DFT results

| Formula | Space group | Functional | Theoretical VBM–CBM gap [eV] | experiment |
|---|---|---|---|---|
| monoclinic Na2TlInBr4 | P2/m, No. 10 | evGW@r2SCAN | 4.42 | - |
| orthorhombic ordered YTiSi0.5Ge0.5 | Imma, No. 74 | vdW-DF3-opt1 | 0.00 | - |
| monoclinic zirconium diselenide | P2_1/m, No. 11 | PBEsol | 0.32 | ZrSe2 (P-3m1): optical gap 1.2 eV (nominal composition, actually Se-deficient, optical measurements) |
| wurtzite cadmium oxide | P6_3mc, No. 186 | HISS | 1.88 | CdO (Fm-3m): optical gap 2.3 eV (undoped) |